tetragonal Fe$_3$B$_2$ (P4/mbm), at 1.5 GPa / TASK / density of electronic states g(E) within roughly 0.2 eV on either side of the Fermi level: 0.365 states/eV per atom / spin polarization P close to the Fermi level: -36.00 % / maximum local spin moment: 2.673 μB
akermanite dicalcium magnesium disilicate / DFT (r2SCAN) / theoretical min. direct gap: 5.668 eV
rhombohedral zinc aluminum selenide (R$\bar{3}$m) / r2SCAN+rVV10 / theoretical E$_g$: 1.42 eV; vs measured: ZnAl2Se4 (I-4): band gap 3.5 eV (single crystal, 298 K)
trigonal TaRu$_2$P$_2$ (P$\bar{3}$m1) / SevenNet-l3i5 (machine-learned potential) / arithmetic mean of the Voigt and Reuss shear moduli: 47.24 GPa / isotropic Young's modulus in the Voigt–Reuss–Hill (VRH) scheme: 132.2 GPa / C11: 286.8 GPa / C12: 237.4 GPa / C13: 156.4 GPa / C33: 313.0 GPa